Q: What does WC give for ThHg2 (P63/mmc) (-2.4% biaxial strain in the (10-10) plane)?
A: The density of states within about 0.2 eV of the Fermi energy is 0.536 states/eV per atom.